cubic diamond (carbon), v_C-Hᵢ associate, charge 0, spin 3/2, about C3v symmetry, nucleus: C with 1 H at 1.12 Å and 3 C at 1.52 Å, 2.73 Å from the atom with the most spin
functional: DD-PBE0 on HSE06 geometries
remark: a state with opposed spins is lower; not HSE06's ground state
¹³C Fermi contact term a: 29.1 MHz
¹³C anisotropic hyperfine parameter b (A∥ = a + 2b): 6.49 MHz
spin density integrated over the atom's Voronoi cell: 0.112 electrons

4H-silicon carbide (P6₃mc, no. 186), Siᵢ defect, 4H polytype, charge +3, spin 1/2, about C3v symmetry, nucleus: C with 4 Si at 1.81 to 1.90 Å, 3.64 Å from the atom with the most spin, mean of 3 alike
functional: r2SCAN on HSE06 geometries
remark: this charge is never the stable one; in a test radical the isotropic part was over 25% off the all-electron value
¹³C Fermi contact term a: 4.32 MHz
¹³C anisotropic hyperfine parameter b (A∥ = a + 2b): 0.45 MHz